Compound	Case	Method	Remark	In 1s XPS binding energy shift (initial-state approximation) referenced to the mean of all In sites in the defect-free film [eV]	Change in the atom's initial-state In 1s binding energy on introducing the defect [eV]
amorphous In-Ga oxide (In:Ga = 3:1)	In atom (neighbours O at 2.11, 2.14, 2.27, 2.28 and 2.37 Å; H at 1.84 Å; nearest metal Ga at 3.30 Å; 1.84 Å from the defect) at interstitial H (charge -1; as H on metal; nearest metals In at 1.8 Å, In at 2.1 Å, In at 2.8 Å, In at 2.9 Å and In at 3.5 Å)	r2SCAN	not checked against measurements; a learned potential made the glass; usually not the lowest form at this charge; without the cell's charged background, about 0.2 eV higher per unit of positive charge; with the core hole its sign may differ	0.15	-0.01